Task: estimate the TASK result for interstitial H near the interface of amorphous HfO2 on amorphous In2O3 (0.9 Å into the amorphous In2O3 from interface 1, bonded to 1 O at charge +1, bonded to 1 In at charge -1) (remark: one site in one model; shallow levels aren't counted).
Answer: stable charge across the gap of amorphous In2O3 1 e